DFT results

When an O atom (bonded to 2 In, 1 Ga and 1 Zn; 3.91 Å from the defect) at interstitial H (charge -1; as H on metal; nearest metals Zn at 1.6 Å, Ga at 2.0 Å, Zn at 2.2 Å, Zn at 2.8 Å and Ga at 2.9 Å) in melt-quenched amorphous InGaZnO$_4$ (quench rate 3 K/ps) is calculated with r²SCAN (remark: not checked against measurements; a learned potential made the glass; usually not the lowest form at this charge; without the cell's charged background, about 0.2 eV higher per unit of positive charge; with the core hole its sign may differ), the initial-state chemical shift of the O 1s binding energy from its mean in the defect-free film is 0.11 eV and the initial-state O 1s core-level shift (CLS) from the same atom's binding energy in the pristine structure is 0.11 eV.

We ran r2SCAN-D4//PBE0-D3(BJ) on the gas-phase reaction Al(CH2CHCH2)Cl2 → Al(CH2CHCH)Cl + HCl (remark: the same calculation in ωB97M-V missed its lab check on main-group barriers; the saddle lies below the separated products) and found that its ΔH‡_298 (single step) is 218.7 kJ/mol.